DFT results

| Formula | Symmetry | Case | Functional | Remark | Result | experiment |
|---|---|---|---|---|---|---|
| triclinic MnO3V | P-1 | double counting: following, bands: pbesol, kelvin: 600 | PBEsol+DMFT at 600 K, paramagnetic | - | computed energy gap of the paramagnetic state from dynamical mean-field theory 0.6 eV; maximum single-axis long-lived local moment of the paramagnetic phase from DMFT 4.79 μ_B; largest unscreened (instantaneous) local moment along one axis within DMFT 4.81 μ_B | - |
| orthorhombic NiO4RhZn | Imma | double counting: following, bands: pbesol, kelvin: 600 | PBEsol+DMFT at 600 K, paramagnetic | - | computed energy gap of the paramagnetic state from dynamical mean-field theory 0.2 eV; maximum single-axis long-lived local moment of the paramagnetic phase from DMFT 1.82 μ_B; largest unscreened (instantaneous) local moment along one axis within DMFT 1.87 μ_B | - |
| orthorhombic GdO3Ru | Cmcm | double counting: following, bands: pbesol, kelvin: 600 | PBEsol+DMFT at 600 K, paramagnetic | - | computed energy gap of the paramagnetic state from dynamical mean-field theory 0.0 eV; maximum single-axis long-lived local moment of the paramagnetic phase from DMFT 0.86 μ_B; largest unscreened (instantaneous) local moment along one axis within DMFT 1.41 μ_B | - |
| rhombohedral InO6RuSr3 | R-3c | double counting: following, bands: pbesol, kelvin: 600 | PBEsol+DMFT at 600 K, paramagnetic | - | computed energy gap of the paramagnetic state from dynamical mean-field theory 1.0 eV; maximum single-axis long-lived local moment of the paramagnetic phase from DMFT 0.92 μ_B; largest unscreened (instantaneous) local moment along one axis within DMFT 1.37 μ_B | - |
| trigonal GeO6RuY | P-31c | double counting: following, bands: pbesol, kelvin: 600 | PBEsol+DMFT at 600 K, paramagnetic | - | computed energy gap of the paramagnetic state from dynamical mean-field theory 1.4 eV; maximum single-axis long-lived local moment of the paramagnetic phase from DMFT 2.44 μ_B; largest unscreened (instantaneous) local moment along one axis within DMFT 2.74 μ_B | - |
| bunsenite (nickel oxide) | - | double counting: following, bands: pbesol, kelvin: 600 | PBEsol+DMFT at 600 K, paramagnetic | - | computed energy gap of the paramagnetic state from dynamical mean-field theory 4.4 eV; maximum single-axis long-lived local moment of the paramagnetic phase from DMFT 1.88 μ_B; largest unscreened (instantaneous) local moment along one axis within DMFT 1.91 μ_B | NiO (rock salt, Fm-3m): band gap 3.7 eV |
| rhombohedral Mg5Mn3O8 | R-3m | double counting: following, bands: pbesol, kelvin: 600 | PBEsol+DMFT at 600 K, paramagnetic | - | computed energy gap of the paramagnetic state from dynamical mean-field theory 4.5 eV; maximum single-axis long-lived local moment of the paramagnetic phase from DMFT 4.85 μ_B; largest unscreened (instantaneous) local moment along one axis within DMFT 4.86 μ_B | - |
| Al2V3S6 | P-31c | double counting: following, bands: pbesol, kelvin: 600 | PBEsol+DMFT at 600 K, paramagnetic | - | computed energy gap of the paramagnetic state from dynamical mean-field theory 1.5 eV; maximum single-axis long-lived local moment of the paramagnetic phase from DMFT 2.89 μ_B; largest unscreened (instantaneous) local moment along one axis within DMFT 3.04 μ_B | - |
| cubic Bi4Fe3O12 | I-43d | double counting: following, bands: pbesol, kelvin: 600 | PBEsol+DMFT at 600 K, paramagnetic | - | computed energy gap of the paramagnetic state from dynamical mean-field theory 0.7 eV; maximum single-axis long-lived local moment of the paramagnetic phase from DMFT 3.79 μ_B; largest unscreened (instantaneous) local moment along one axis within DMFT 3.91 μ_B | - |
| Mn2SiO5 | P-1 | double counting: following, bands: pbesol, kelvin: 600 | PBEsol+DMFT at 600 K, paramagnetic | probably too wide | computed energy gap of the paramagnetic state from dynamical mean-field theory 2.7 eV | - |
| monoclinic CoGeS3 | Cc | double counting: following, bands: pbesol, kelvin: 600 | PBEsol+DMFT at 600 K, paramagnetic | - | computed energy gap of the paramagnetic state from dynamical mean-field theory 1.8 eV; maximum single-axis long-lived local moment of the paramagnetic phase from DMFT 2.73 μ_B; largest unscreened (instantaneous) local moment along one axis within DMFT 2.79 μ_B | - |
| rhombohedral KO6RuSr3 | R-3c | double counting: following, bands: pbesol, kelvin: 600 | PBEsol+DMFT at 600 K, paramagnetic | - | computed energy gap of the paramagnetic state from dynamical mean-field theory 1.2 eV; maximum single-axis long-lived local moment of the paramagnetic phase from DMFT 2.39 μ_B; largest unscreened (instantaneous) local moment along one axis within DMFT 2.70 μ_B | - |
| orthorhombic lutetium nickelate | Pnma | double counting: following, bands: pbesol, kelvin: 600 | PBEsol+DMFT at 600 K, paramagnetic | - | computed energy gap of the paramagnetic state from dynamical mean-field theory 0.0 eV; m*/m_band (DMFT) 3.04; linear specific-heat coefficient γ (DMFT, per f.u.) 14.4 mJ/(mol K²); maximum single-axis long-lived local moment of the paramagnetic phase from DMFT 0.69 μ_B; largest unscreened (instantaneous) local moment along one axis within DMFT 1.39 μ_B | - |
| triclinic Fe9O14 | P-1 | double counting: following, bands: pbesol, kelvin: 600 | PBEsol+DMFT at 600 K, paramagnetic | - | computed energy gap of the paramagnetic state from dynamical mean-field theory 1.1 eV; maximum single-axis long-lived local moment of the paramagnetic phase from DMFT 4.70 μ_B; largest unscreened (instantaneous) local moment along one axis within DMFT 4.73 μ_B | - |
| rhombohedral nickel stannate | R-3 | double counting: following, bands: r2scan, kelvin: 600 | r2SCAN+DMFT at 600 K, paramagnetic | - | computed energy gap of the paramagnetic state from dynamical mean-field theory 3.4 eV; maximum single-axis long-lived local moment of the paramagnetic phase from DMFT 1.89 μ_B; largest unscreened (instantaneous) local moment along one axis within DMFT 1.92 μ_B | - |
| cubic BO8PV4 | F-43m | double counting: following, bands: pbesol, kelvin: 600 | PBEsol+DMFT at 600 K, paramagnetic | - | computed energy gap of the paramagnetic state from dynamical mean-field theory 1.6 eV; maximum single-axis long-lived local moment of the paramagnetic phase from DMFT 2.79 μ_B; largest unscreened (instantaneous) local moment along one axis within DMFT 2.90 μ_B | - |